When the gas-phase dissociative electron attachment e⁻ + AlMe(SiH3) → AlMe + SiH3⁻ is calculated with ωB97M-V//ωB97X-D3(BJ) (remark: not checked against measurements), the thermochemical threshold Eth(0 K) is -0.13 eV.
When the dipolar dissociation (DD) channel e⁻ + AlH(OH2) → H⁻ + [Al(OH2)]⁺ + e⁻ (gas phase) is calculated with B2GP-PLYP-D3(BJ)//ωB97X-D3(BJ) (remark: not checked against measurements; a structure keeps a stray imaginary mode), the thermochemical threshold Eth(0 K) is 7.51 eV.